Computed values

formula	symmetry	method	remark	result
monoclinic SnIBr2	C2/m	MACE-MPA-0+D3(BJ) (machine-learned potential)	without LO-TO splitting	ω_max(Γ) 260 cm^-1
cubic Pd2CuAl	Fm-3m	RPA@r2SCAN	-	E_form -0.65 eV/atom